DFT results

anatase TiO2 [I41/amd], interstitial Li, with the pure elements as reservoirs; HSE06 (remark: a lower state may be missing; not checked against measurements); defect formation energy at mid-gap: -3.51 eV; lowest-formation-energy charge state at midgap: 1 e; formation energy (charge +1, Fermi level at VBM): -5.35 eV
tetragonal (P42/nmc) HfO<sub>2</sub> doped with 12.5 at.% Ce (cation basis), ε<sub>xx</sub> = ε<sub>yy</sub> = +2% referred to the polar phase's (111) plane, this phase's own lowest-energy orientation, one SQS realization, Hf<sub>28</sub>Ce<sub>4</sub>O<sub>64</sub>; PBEsol (remark: not checked against measurements; the tetragonal cell is distorted, and is tetragonal only on average); average ion-clamped dielectric constant ε<sub>∞</sub>: 5.51